Formula  Symmetry  Case  Functional  Remark  Total spin moment per cell [Bohr magnetons]  Largest on-site spin moment [Bohr magnetons]
In5AlN5As  P3m1  neutral In vacancy (site 4 of 5), 36-atom cell  r²SCAN  doubtful: a label or description may not fit the structure that was computed  0.123  0.021
KLuO2  R-3m  neutral Lu vacancy, 28-atom cell  DFT-LDA  doubtful: the moment doesn't fit the electron count, so bands are partly filled on this k-mesh  2.88  0.225